Simulation summary

At the r2SCAN level, Mn4WNb in P-3m1, No. 164 ((0001)-plane biaxial strain: +1%) (remark: doubtful: the average over energy may be far from the value at the Fermi level itself, and can even change the other way) shows a density of electronic states g(E) within roughly 0.4 eV on either side of the Fermi level of 1.327 states/eV per atom.

According to PET-OMat-S (machine-learned potential), ZnRh2Nb in I4/mmm, No. 139 has a Voigt–Reuss–Hill shear modulus of 70.01 GPa, a VRH Young's modulus of 188.4 GPa, a C11 of 256.1 GPa, a C12 of 160.7 GPa, a C13 of 184.0 GPa and a C33 of 264.8 GPa.

According to HSEsol, AlTlPo2 in I4/mcm, No. 140 has an absorption edge at α = 10 μm⁻¹ of 1.763 eV, an optical reflectance for 589 nm light of 39.51 %, a n(589 nm) of 4.193, a k at 589 nm of 0.871, a n(193 nm) of 1.230 and a k at 193 nm of 2.284.

According to PBEsol, NiCoNb in Cmcm, No. 63 has a density of electronic states g(E) within roughly 0.2 eV on either side of the Fermi level of 0.780 states/eV per atom, a Voigt–Reuss–Hill shear modulus of 86.34 GPa, a VRH Young's modulus of 231.1 GPa, a Voigt-Reuss-Hill Poisson ratio ν_VRH of 0.338, a longitudinal acoustic velocity (polycrystalline average) of 6.189 km s⁻¹ and a polycrystalline transverse sound velocity of 3.059 km s⁻¹.